Simulation summary

formula  space group  system  theory  remark  result  experiment
trigonal SbTe2  P-3m1, no. 164  -  r2SCAN+rVV10  -  current spin polarization P (majority minus minority) 0.0 %; Fermi velocity (RMS average) 6.55 10⁵ m/s; minimum plasma frequency over all directions 4.99 eV; resistivity × mean free path (ρλ) 14.1 10⁻¹⁶ Ω m²; resistivity times electron mean free path along the axis where the product is smallest 12.8 10⁻¹⁶ Ω m²; highest ρλ among the transport axes 14.9 10⁻¹⁶ Ω m²  -
tetragonal Mg2Ru2Ge  P4/mbm, no. 127  wavelength: 633, thickness: 10  PBEsol  -  volume-normalized absorption cross-section of a small spherical particle in water, averaged over λ = 400–700 nm 17.9 μm² per μm³; volume-normalized absorption cross-section of a small spherical particle in water, averaged over λ = 700–1350 nm 3.6 μm² per μm³; average interband ε_2 from 800 to 2500 nm 19.4  -
tetragonal Cu4SnS4  I-42m, no. 121  -  r2SCAN+rVV10  -  formation energy per atom -0.15 eV per atom  Cu4SnS4 (Pnma): formation enthalpy = -327.7 kJ/mol (298 K, EMF)
triclinic V4MoO13  P1, no. 1  -  r2SCAN  without LO-TO splitting  highest phonon wavenumber at q = 0 (without LO–TO splitting) 1074 cm⁻¹  -
monoclinic ordered CsBr0.5Cl2.5  P21/m, no. 11  -  r2SCAN  -  r2SCAN electronic dielectric constant 3.06  -
tetragonal K3TlF4  I4/mmm, no. 139  -  a calculation of effective masses (r2SCAN on HSE06's structure, without spin-orbit coupling)  -  m_h* along the lightest direction 0.56 m_e; m_h* along the heaviest direction 21.48 m_e; separation ΔE between the top valence band and the next lower band at the hole band edge 2.24 eV; smallest vertical gap to the next band up among states near the conduction band edge 0.51 eV; smallest energy separation to the next band among states near the valence band maximum 2.15 eV; direction-averaged effective mass of electrons or holes, whichever is heavier (r2SCAN) 0.95 m_e  -
triclinic CsK2As6P5  P1, no. 1  -  r2SCAN  -  formation energy per atom -0.34 eV per atom  -
Ba2CaSi  P4/nmm  -  anisotropic Eliashberg theory in PBEsol  -  superconducting transition temperature from anisotropic Eliashberg theory 0.0 K  -